Computed values

Task: estimate the PBEsol result for Zr₃P₂S₃ (P6̄2m) (-1.5% strain along [0001], no Poisson relaxation).
Answer: mean distance to the nearest neighbour 2.547 Å, shortest distance from Zr to its first shell of neighbours 2.472 Å and longest distance from Zr to its first shell of neighbours 2.773 Å

Q: What does PBEsol give for HfZrNi₂Al₂ (Amm2) (+2% (001) biaxial strain, out-of-plane dimension fixed)?
A: The mean distance to the nearest neighbour is 2.572 Å, the shortest distance from Zr to its first shell of neighbours is 2.715 Å and the longest distance from Zr to its first shell of neighbours is 3.032 Å.

Task: estimate the PBE+D3(BJ) result for ZrSnS3Se (P3m1) (on the lattice of TiSnS3Se).
Answer: mean distance to the nearest neighbour 2.561 Å and mean distance from the Zr site to its 6 nearest neighbours 2.539 Å

Q: What does PBEsol give for AlCu₂InO₄ (P3̄m1) (using the ScCu₂InO₄ cell parameters)?
A: The mean distance to the nearest neighbour is 1.927 Å and the mean distance from the Al site to its 6 nearest neighbours is 2.075 Å.